Simulation summary

Calculations on the C_{Al}–Ge_{Al} pair in α-Al₂O₃ [#167] (charge +1, spin 1/2, about C3 symmetry, nucleus: C with 3 O at 1.39 Å, part of the defect and with the most spin) with DFT-HSE06 yield a principal ¹³C hyperfine coupling constant of smallest magnitude of 301 MHz, a ¹³C hyperfine principal value A_2 (intermediate in magnitude) of 301 MHz, a ¹³C hyperfine principal value A_zz (largest in magnitude) of 541 MHz and a core spin-polarisation contribution to the ¹³C Fermi contact term of -87.9 MHz.
Calculations on one impact of a neutral 50 eV Ar atom on bare Mo(110) (incident at 55° from the normal, on a line that passes 1.28 Å from Mo at the top and 1.59 Å from Mo at the top, slab at 0 K) with r²SCAN molecular dynamics (remark: one trajectory, not a mean) yield an outgoing kinetic energy of the scattered argon projectile of 42.05 eV, an E_f/E_i of the scattered Ar of 84.1 %, an exit angle of the scattered Ar from the surface normal of 68 degrees and an angle through which the reflected Ar projectile is deflected from its original direction of 57 degrees.
Calculations on the reaction Rh(MeCp)(chd)* → Rh(MeCp)* + chd* on Rh(211) precovered with 1.7 (MeCp) per nm² (1.78 nm² cell, chd: 1,3-cyclohexadiene) with rev-vdW-DF2 (remark: the layer has a lower arrangement that the search missed; DFT didn't follow the whole path) yield a TS Rh···C distance (bond cleavage) of 3.35 Å, a ν_imag of the transition state (magnitude, slab frozen) of 38 cm^-1, a total net Bader charge of the adsorbed species in the TS geometry of -0.40 e and an E_ZPE(TS) − E_ZPE(IS) of -0.09 eV.
Calculations on the Sr_{Zr} defect in zircon (ZrSiO₄) (Δμ_i = 0 for all elements, relative to the elemental phases) with rev-vdW-DF2 with HSE06 band edges (remark: not checked against measurements) yield a defect formation energy with E_F halfway between the VBM and CBM of 4.36 eV and a lowest-formation-energy charge state at midgap of -2 e.
With r²SCAN+rVV10, we obtain for a shorted capacitor of polar (Pca21) Hf0.5Zr0.5O2 (001) between TaC(001) electrodes (8 cation planes thick, ordered alloy, rock-salt TaC strained to fit the film, abrupt single-domain model, polarization counted from cubic fluorite) (remark: not checked against measurements) a minimum in-plane principal strain applied to the electrode to match the film (positive for tension) of 1.1 % and a max. principal electrode strain for lattice matching to the film (tensile > 0) of 5.3 %.
Calculations on Be on Al's site next to Mg on Al's site in wurtzite AlN [P63mc] (charge 0, spin 1, about C1 symmetry, nucleus: Mg with 4 N at 1.99 to 2.21 Å, part of the defect, 3.8 Å from the atom with the most spin) with DFT-HSE06 yield a ²⁵Mg NQCC of 18.5 MHz, an asymmetry parameter η of 0.23, a ∫(ρ↑ − ρ↓) dV over the atom's Voronoi cell of 0.034 electrons, a site-projected net spin of s character (PAW sphere) of -0.002 electrons, a net p-electron spin within the atom's projector augmented-wave sphere of 0.009 electrons and an integrated d spin density inside the atomic PAW sphere of 0.005 electrons.
With r²SCAN+rVV10 with spin–orbit coupling, we obtain for Ru on N's site in free-standing monolayer h-BN (remark: the conduction band edge is a weakly bound state; such values missed their lab check) a charge-state transition level (0/+1) under the CBM of 4.90 eV and a charge-state transition level (-1/0) under the CBM of 2.00 eV.
With RPBE//rev-vdW-DF2, we obtain for the reaction Al(N(CH3)2)3* → Al(N(CH3)2)2* + N(CH3)2* on Al-terminated RuAl(100) precovered with 2.5 (Cp) per nm² (surface cell area 1.61 nm²) (remark: any barrier to entering the layer is left out; the top lies below the separated reactants or products) an E_TS − E(gas-phase reactant) of 2.22 eV.
With HSE06 ΔSCF on r²SCAN geometries, we obtain for a Zn atom (with a share of the trapped electrons; neighbours O at 1.98, 2.08 and 2.16 Å; nearest metal Zn at 2.58 Å; 1.58 Å from the defect) at an O vacancy with one H 2.2 Å away (charge -1; as H on metal; the missing O was bonded to 4 Zn; the metals nearest to the vacant site are Zn at 1.6 Å, Zn at 1.6 Å, Zn at 1.9 Å, Zn at 2.3 Å and Zn at 3.4 Å) in amorphous ternary oxide containing indium and zinc in a mole ratio of 1 to 5 (remark: not checked against measurements; a learned potential made the glass; it may ionize in a larger cell; metals trap two of the electrons, and in HSE06 such forms are almost never as stable as charge +1; without the cell's charged background, about 0.2 eV higher per unit of positive charge) an E_B(Zn 2p) − ⟨E_B(Zn 2p, defect-free film)⟩ of 0.23 eV.
Calculations on the band of the skeletal bend at N bonded to two C and Hf (mixed with the skeletal bend at Hf bonded to N and four O; one mode per cell) at the reacting site after the step O-H* + (O)2Hf(NEtMe)2* → (O)3Hf(NEtMe)* + HNEtMe (earlier: Hf(NEtMe)4 binds at O-H and loses NEtMe as HNEtMe, then the grafted group loses NEtMe as HNEtMe to another O-H) on a-SiO₂ (4.1 OH/nm²) (cell area 1.5 nm²) with r²SCAN+rVV10 (remark: such values missed their lab check in r2SCAN+rVV10; one small patch, and a learned potential made the glass; the product may have lower forms) yield a vibrational frequency in the harmonic approximation of 431 cm^-1 and a harmonic wavenumber after deuteration (H → D) of 385 cm^-1.
Calculations on CH₃F(ads) on bare monoclinic-phase ZrO₂(1̄11) (non-dissociative adsorption, θ = 0.75 nm⁻²) with rev-vdW-DF2//r²SCAN+rVV10 (remark: not checked against measurements) yield an adsorption energy (negative if bound) of -0.61 eV.
Calculations on the ligand transfer O* + WOF4 → O-WOF3* + F*, which hands F to a top Hf atom (originally bonded to 6 O) on pristine monoclinic HfO₂(1̄11) (1.31 nm² surface cell) with HSE06-D3(BJ)//r²SCAN+rVV10 (remark: not checked against measurements; the ligand ends on another atom) yield a reaction energy from the separated reactants to the product, at the best site found of -3.12 eV.
With G0W0@ωB97X-D3(BJ)//ωB97X-D3(BJ), we obtain for gaseous HfHF3 (name: trifluorohydridohafnium) (remark: not checked against measurements) an E_B of occupied level 1 (numbered from the HOMO, degenerate levels grouped) of 12.0 eV, an E_B of occupied level 2 (numbered from the HOMO, degenerate levels grouped) of 15.4 eV, an E_B of occupied level 3 (numbered from the HOMO, degenerate levels grouped) of 15.9 eV, an E_B of occupied level 4 (numbered from the HOMO, degenerate levels grouped) of 16.5 eV and an E_B of occupied level 5 (numbered from the HOMO, degenerate levels grouped) of 36.3 eV.
Calculations on an isolated slab with 6 metal-atom layers built from bulk ferroelectric Pca21 HfO₂ in the (111) orientation (polar axis along c, 1×2 supercell (90 Å²) with 2 OH⁻ adsorbed on the positive surface and 2 H⁺ on the negative surface, 2 Y substituting for Hf and 1 oxygen vacancy, dopants in the outermost cation layer of the negative polar surface) with r²SCAN on r²SCAN+rVV10 geometries (remark: not checked against measurements; sensitive to the arrangement of H) yield a doping-induced shift of the vacuum level at the positive polar face relative to that at the negative polar face of 0.47 eV.
Calculations on the C_{As}–Se_{As} pair in GaAs (charge 0, Cs symmetry, local vibrational mode: the 2nd highest of 3) with RPBE at r²SCAN's lattice yield a harmonic vibrational frequency (64-site supercell, single k-point) of 574 cm^-1.
With DFT-r2SCAN, we obtain for vacancy-mediated migration of Ca in NbSi₂ [#180] (substituting for Si, as a complex with a vacant Si site) a Bader charge of Ca in the lowest-energy configuration of 1.12 e, a Ca magnetic moment in the lowest-energy configuration of 0 Bohr magnetons, a relaxation volume in the lowest-energy state of 9.1 Å^3, a d_min(Ca-Nb) in the lowest-energy configuration of 2.62 Å and a d_min(Ca-Si) in the lowest-energy configuration of 2.75 Å.
With DFT-r2SCAN, we obtain for interstitial hydrogen in amorphous indium yttrium oxide (In:Y = 5:1) (in charge state +1, bonded as H–O(In)3 with O–In distances 2.17, 2.24, 2.52 Å, next O 2.14 Å from H) (remark: a learned potential made the glass; this method's wavenumbers just missed their lab check) a harmonic O-H stretching frequency of 3601 cm^-1, an O–H bond distance of 0.973 Å and a Bader charge of the hydrogen atom of 0.56 e.
Calculations on Al_Ga near the Al₂O₃/GaN(0001) interface (0.8 Å into GaN from interface 1, Ga-face GaN (0001) / Al₂O₃, mixed 3 N, 1 O coordination) with DFT-HSE06 (remark: one site in one model; shallow levels aren't counted) yield a defect charge q stable over the whole GaN bandgap of 0.00 e.
Calculations on an In atom (bonded to 5 O and 1 H; to 6 O without the defect; 2.18 Å from the defect) at an O vacancy holding one H (charge +1; as H on metal; the missing O was bonded to 2 In and 2 Zn; nearest metals Zn at 1.8 Å, In at 2.2 Å, In at 2.2 Å, Zn at 2.9 Å and Zn at 3.5 Å) in non-crystalline In–Ga–Zn oxide with [In]:[Ga]:[Zn] = 5:1:3 with DFT-r2SCAN (remark: not checked against measurements; a learned potential made the glass; without the cell's charged background, about 0.2 eV higher per unit of positive charge; with the core hole its sign may differ) yield an In 1s binding energy shift in the initial-state approximation, relative to the In mean in the pristine film of 0.28 eV and an In 1s binding energy shift without final-state effects, relative to the same atom in the absence of the defect of 0.49 eV.
Calculations on Mo substituting for Ti at the coincidence interface of C54 TiSi2(001) with Si-terminated 3C-SiC(111) (substituting on the most compressed Ti site, one solute atom per 0.59 nm², matched at 3:7 surface cells, rotated by 10.7°, SiC strained by 1.6% and 1%, with a the shortest axis and c the longest) with DFT-r2SCAN (remark: not checked against measurements; an idealized interface, with no sites tried inside the SiC) yield a segregation energy relative to a substitutional site in bulk TiSi₂ (negative = favorable segregation) of 0.28 eV.
With G0W0@ωB97X-D3(BJ)//ωB97X-D3(BJ), we obtain for gaseous TaCl(NMe2) (name: chloro(dimethylamido)tantalum) (remark: not checked against measurements; a ground state's spin is unsure; spin-contaminated) an E_B of occupied level 1 (numbered from the HOMO, degenerate levels grouped) of 6.5 eV, an E_B of occupied level 2 (numbered from the HOMO, degenerate levels grouped) of 7.1 eV, an E_B of occupied level 3 (numbered from the HOMO, degenerate levels grouped) of 9.6 eV, an E_B of occupied level 4 (numbered from the HOMO, degenerate levels grouped) of 11.5 eV, an E_B of occupied level 5 (numbered from the HOMO, degenerate levels grouped) of 11.8 eV and an E_B of occupied level 6 (numbered from the HOMO, degenerate levels grouped) of 12.2 eV.
Calculations on a Ga atom (bonded to 3 N at 1.94 to 1.98 Å; 1.9 Å from the defect's centre; 4.0 Å into the Al0.25Ga0.75N from the interface at the N face (000-1) of Al0.25Ga0.75N) at an N vacancy (charge +1; 3.3 Å into the Al0.25Ga0.75N from the interface at the N face (000-1) of Al0.25Ga0.75N) in a stack of Al₀.₂₅Ga₀.₇₅N with Si₃N₄ films on its polar faces with HSE06 ΔSCF (remark: atoms' shifts narrowly missed their lab check; one small model of the interface) yield a Ga 2p binding energy shift with respect to the same atom without the defect of 0.45 eV.
Calculations on a bilayer of GaSe-type GaInS2 (S-Ga-In-S from the bottom) on HfSe2 in AbC BccB stacking (sites lettered from the bottom, anions in capitals, strained to a common lattice) with optB86b-vdW (remark: not checked against measurements; sensitive to the choice of valence shells) yield an energy relative to AbC AbbA stacking of 20.27 meV per unit cell and an interlayer separation measured between the facing planes of atoms of 3.162 Å.
With harmonic transition-state theory on rev-vdW-DF2, we obtain for the reaction Ru(cymene)(tmm)* → Ru(cyclo[C(C(CH3)2)CHCHC(CH3)CHCH])(tmm)* + H* on Ru(0001) precovered with 3.8 NH per nm² (1.59 nm² cell, cymene: p-cymene, tmm: trimethylenemethane) (remark: this method missed its lab check on clean surfaces' barriers; may be too fast, as any rise to the separated fragments isn't counted) a log10 of the rate constant of the forward reaction in s⁻¹ at 200 °C of 10.3, a log10 of the rate constant of the forward reaction in s⁻¹ at 300 °C of 10.8 and a log10 of the rate constant of the forward reaction in s⁻¹ at 400 °C of 11.2.